At the PBEsol level, the (11-20) surface of CoNiAs2 (P-3m1) (3.6 Å film) shows a work function of 4.83 eV.